Computed values

Calculations on CsLiSeO$_{4}$ [F$\bar{4}$3m] with r2SCAN+D4 yield a cell volume per atom of 19 Å^3/atom.

With r2SCAN+rVV10, we obtain for WMoTiC$_{3}$ [P$\bar{6}$] a cell volume per atom of 10 Å^3/atom.

With PBEsol, we obtain for Y$_{2}$InN [P6$_{3}$/mmc] a cell volume per atom of 21 Å^3/atom.

When unstrained CuAl (body-centered orthorhombic) is measured, the band gap is 0 eV (metallic, no gap). With HSE03, we obtain for CuAl [Pmmm] (on the lattice of PtAl) a calculated E$_{g}$ of 0.0 eV.